Crystal; Symmetry; System; Method; Frequency below which heat is carried in 100 nm grains (50%) [cm-1]; Frequency below which heat is carried in 100 nm grains (90%) [cm-1]
Ca2(PO4)Cl; Pbcm; at 600 K; DFT (r2SCAN); 87; 289